PBEsol gives zinc blende BeSe a mean atomic volume of 17.0 Å³ per atom.